- amorphous In-Zn oxide (In:Zn = 1:1), In atom (bonded to 6 O; 3.93 Å from the defect) at interstitial H (charge -1; as a hydroxyl; nearest metals Zn at 2.4 Å, Zn at 2.6 Å, Zn at 2.7 Å, Zn at 2.7 Å and Zn at 2.9 Å): r2SCAN (remark: such values missed their lab check, which had only other elements; a learned potential made the glass; it may ionize in a larger cell; metals trap two of the electrons, and in HSE06 such forms are almost never as stable as charge +1; includes a lasting rearrangement of the glass) indium-115 quadrupolar coupling C_Q 218 MHz, electric field gradient asymmetry parameter 0.30